{"compound": "Cu in place of one Rh atom in the top plane of the Rh(110) surface", "method": "RPBE on rescaled rev-vdW-DF2 geometries", "remark": "the same calculation in rev-vdW-DF2 missed its lab check on pure metals", "substitution energy (Cu taken from solid Cu, Rh returned to solid Rh) [eV]": -0.25, "segregation energy (from the like site 5.2 Å deep, negative if this site is favored) [eV]": -0.51}